{"formula": "ordered Mg₀.₅Zn₀.₅Se", "sg": "P4̄m2", "case": "P dopant on a Zn site, ordered phase of the alloy", "xc": "HSE06 hybrid DFT", "d_min(P–Se), q = 0 [Å]": 2.37, "distance of the P atom from the lattice site, charge 0 [Å]": 1.11, "d_min(P–Se), q = -1 [Å]": 2.43, "distance of the P atom from the lattice site, charge -1 [Å]": 0.93, "d_min(P–Se), q = -2 [Å]": 2.44, "distance of the P atom from the lattice site, charge -2 [Å]": 1.63}
{"formula": "ordered Mg₀.₂₅Zn₀.₇₅Se", "sg": "P4̄3m", "case": "P at an interstitial site, ordered phase of the alloy", "xc": "DD-RSH-CAM", "d_min(P–Se), q = +1 [Å]": 2.29, "d_min(P–Se), q = 0 [Å]": 2.18, "d_min(P–Se), q = -1 [Å]": 2.26}